Calculated properties

Q: What does SevenNet-l3i5 (machine-learned potential) give for Nb3O10Ta (Cm, #8) (remark: doubtful: the cell and its end members may not have kept one structure)?
A: The mixing energy relative to Ta2O5 and Nb2O5 in the Cmmm structure is -0.703 meV per atom.

Task: estimate the r2SCAN result for the (11-20) surface of MgZn2Te3 (P3m1) (6.5 Å film).
Answer: surface energy γ 0.35 J/m^2

Task: estimate the GLLB-SC result for SnMgSe2 (R-3m).
Answer: calculated energy gap 1.06 eV

Q: What does r2SCAN give for an AgCuIn4(100) slab (I422, #97) (thickness t = 13.5 Å)?
A: The surface energy γ is 0.58 J/m^2.

Q: What does PBE+D4 give for a hexagonal close-packed zinc(11-20) slab (thickness t = 9.2 Å) (remark: doubtful: it includes the strain energy of another functional's geometry)?
A: The surface energy γ is 1.37 J/m^2.
In the lab, Zn (P63/mmc) shows a mean surface energy of 0.83 J/m² (solid at melting point).

Task: estimate the rVV10 result for a sheet of Hf2S3Se (Cm) (1 layer).
Answer: energy of cleavage 0.37 J/m^2

Task: estimate the PBEsol result for a substitutional N impurity at the O site (next to 1 Sb) in BiCs2O4Sb (C2, #5) (6.25% N-doped).
Answer: total magnetization of the cell 1 Bohr magnetons and max. atomic spin moment m_s 0.275 Bohr magnetons

Task: estimate the PBEsol result for a neutral N vacancy in TiN (titanium nitride) (Immm, #71) (+1% biaxial strain in the (110) plane, 32-atom supercell).
Answer: electronic DOS in a window of about ±0.4 eV centered on the Fermi energy 0.413 states/eV per atom

Q: What does LDA give for an AgTeTl(010) slab (Pnma, #62) (thickness t = 9.7 Å)?
A: The ionization energy is 4.75 eV.

Q: What does PBE give for a neutral B interstitial defect in 2H-silver (in-plane strain: -0.75% biaxial, plane: (0001), cell size: 36 atoms, μ_i = μ_i(pure element)) (remark: doubtful)?
A: The formation energy is 2.19 eV.

Task: estimate the r2SCAN result for In6As5N (P31m).
Answer: unit cell dimension a 7.231 Å and cell parameter along the c axis 6.852 Å

Task: estimate the r2SCAN result for a substitutional Hg impurity at the Al site (next to 8 Al, 2 Nb and 2 Ta) in Al6NbTa (C2/m, #12) (1-in-36 replacement) (remark: doubtful: it includes the strain energy of another functional's geometry).
Answer: energy of substitution 1.59 eV

Task: estimate the PET-OMat-S+D3(BJ) (machine-learned potential) result for SnS2 (tin disulfide) (P42/nmc, #137).
Answer: cell volume per atom 25.2 Å3/atom

Q: What does r2SCAN give for a substitutional As impurity at the S site (next to 1 Cd and 3 Zn) in Cd4S3Se3Zn2 (P3m1, #156) (1-in-9 replacement) (remark: doubtful)?
A: The energy of substitution is 2.16 eV.

Q: What does PBEsol give for LaCuOSe (lanthanum copper oxyselenide) (P4/nmm, #129)?
A: The formation energy is -2.05 eV per atom.

Task: estimate the LAK result for a calcium carbide-I(110) slab (thickness t = 10.8 Å).
Answer: calculated lowest direct bandgap 2.308 eV

Task: estimate the PW91 result for the (110) surface of TiW4 (C2/m) (8.4 Å film).
Answer: surface energy γ 3.51 J/m^2

Task: estimate the LDA result for a sheet of PbCdTe2 (R3m) (1 layer) (remark: doubtful).
Answer: electron affinity 4.48 eV

Q: What does HSE06 give for the (100) surface of anatase TiO2 (I41/amd) (5.7 Å film)?
A: The ionization energy is 7.96 eV.
Measurements on TiO2 (anatase, I41/amd) find an ionisation energy of 7.3 eV (valence band maximum relative to vacuum).

Task: estimate the HSE06@PBE result for an Al4GeO8(001) slab (C2/m, #12) (thickness t = 15.2 Å).
Answer: calculated lowest direct bandgap 3.642 eV

Task: estimate the PBEsol result for As2Ga3P (Pmm2, #25).
Answer: unit cell dimension a 3.951 Å, b-axis length 11.85 Å and cell parameter along the c axis 5.575 Å

Task: estimate the r2SCAN result for the (11-20) surface plane of NbP (niobium phosphide) (P-6m2, #187) (thickness t = 11.5 Å).
Answer: electronic DOS in a window of about ±0.2 eV centered on the Fermi energy 0.426 states/eV per atom

Q: What does LDA give for an InLiO(110) slab (P4/mmm, #123) (thickness t = 4.1 Å)?
A: The surface energy γ is 0.68 J/m^2.

Task: estimate the optB88-vdW result for a freestanding sheet of As2I2MoW.
Answer: calculated energy gap 0.00 eV